First-principles data

crystal; space group; theory; remark; bulk elastic modulus [GPa]
Ge4PbC3; #156; GGA-PBEsol; -; 99
CdBeSi2P4; #82; PET-OMat-S (machine-learned potential); -; 82
Hg2Cd3MgS6; #156; PET-OMAD-S (machine-learned potential); -; 59
InBN2; #115; SevenNet-l3i5+D3(BJ) (machine-learned potential); -; 205
Pt2RhCu3; P4/mmm; GGA-PBEsol; -; 222
TiZr3O; #221; PBEsol+U; -; 141
Al3Cu2W3; #156; GGA-PBEsol; -; 157
LuYLa2O6; #187; SevenNet-l3i5+D3(BJ) (machine-learned potential); -; 99
Pb3CdSe3Te; #160; PET-MAD-S 1.6 (machine-learned potential); -; 23
ZrNbGe2Sb2; P4mm; MACE-MPA-0 (machine-learned potential); -; 144
Zn2MgLa; #38; MACE-MPA-0 (machine-learned potential); doubtful: it relaxed to a cell whose proportions differ from the given one's by over 8%; 41
Zn2CuPd; #59; PET-OMat-S (machine-learned potential); -; 123